Calculations on the Ni(CH2CHCH2)(CH2CHCH)* → Ni(CH2CHCH2)* + CH2CHCH* step on the Ni/Si-terminated NiSi(010) slab (bulk axes ordered b < a < c) with rev-vdW-DF2 (remark: this method puts whole depositions too far uphill) yield a reaction energy (each species adsorbed separately) of -0.98 eV. With PBEsol on HSE06 geometries, we obtain for a Si–Zr defect pair (SiHf–ZrHf) in polar orthorhombic HfO2 (space group Pca21) (charge -1, spin 1/2, about C1 symmetry, nucleus: O with 1 Zr at 2.08 Å and 2 Hf at 2.08 to 2.19 Å, 2.56 Å from the atom with the most spin) (remark: the electron may be partly the host's own) an isotropic ¹⁷O hyperfine coupling a of -22.2 MHz, an axial ¹⁷O hyperfine coupling b (A∥ = a + 2b) of -2.95 MHz, a quadrupole coupling eQVzz/h of ¹⁷O of 1.15 MHz and a net spin on the atom (in its Voronoi cell) of 0.034 electrons.